Task: estimate the AM05 result for hexagonal HfWRuC (space group P-6m2).
Answer: electronic density of states near the Fermi level (within about 0.4 eV) 0.537 states/eV per atom

Q: What does AM05 give for neutral antisite Sb on the Te sublattice in orthorhombic AuSbTe2 (space group Cmmm) (32-atom simulation cell)?
A: The electronic density of states near the Fermi level (within about 0.4 eV) is 0.485 states/eV per atom.

Task: estimate the MS-B86bl result for VCr3 (space group Cmcm).
Answer: electronic density of states near the Fermi level (within about 0.4 eV) 0.607 states/eV per atom

Q: What does HSE06 give for orthorhombic Nb3GaN (space group Cmcm)?
A: The electronic density of states near the Fermi level (within about 0.4 eV) is 0.368 states/eV per atom.

Task: estimate the PBEsol result for a neutral vacancy on the La sublattice in tetragonal LaAu2Ge2 (space group I4/mmm) (25-atom simulation cell).
Answer: electronic density of states near the Fermi level (within about 0.4 eV) 0.337 states/eV per atom

Q: What does HSE03 give for neutral antisite Sn on the Ge sublattice (site 1 of 2) in tetragonal La8Ge5Sn (space group I-4) (28-atom simulation cell)?
A: The electronic density of states near the Fermi level (within about 0.4 eV) is 0.370 states/eV per atom.

Q: What does HSE06 give for Au3Ag2In4 (space group P3m1)?
A: The electronic density of states near the Fermi level (within about 0.4 eV) is 0.303 states/eV per atom.

Task: estimate the MS1 result for the neutral B interstitial in trigonal AgAl5 (space group P3m1) (48-atom simulation cell).
Answer: electronic density of states near the Fermi level (within about 0.4 eV) 0.355 states/eV per atom

Q: What does r2SCAN give for SrMg2Ir4Si4 (space group I-42m)?
A: The electronic density of states near the Fermi level (within about 0.4 eV) is 0.365 states/eV per atom.

Task: estimate the HISS result for Mo on the Zr site (8-fold site) in hexagonal Zr5Pt3 (space group P63/mcm) (substituted fraction x = 1/20).
Answer: electronic density of states near the Fermi level (within about 0.4 eV) 0.525 states/eV per atom

Q: What does SOGGA give for neutral antisite Pd on the Zn sublattice in rhombohedral Ti2PdCu2Zn2 (space group R-3m) (28-atom simulation cell)?
A: The electronic density of states near the Fermi level (within about 0.4 eV) is 0.666 states/eV per atom, the spin polarization near the Fermi level is 2.50 %, the total magnetic moment per cell is 3.991 μ_B and the largest on-site spin moment is 0.437 μ_B.

Q: What does r²SCAN+rVV10 give for neutral antisite Mo on the Ta sublattice (next to 6 Se) in orthorhombic TaMoSe3Te (space group Pmm2) (24-atom simulation cell) (remark: doubtful: the cell's symmetry or starting geometry may have kept it from a lower structure)?
A: The electronic density of states near the Fermi level (within about 0.4 eV) is 0.514 states/eV per atom.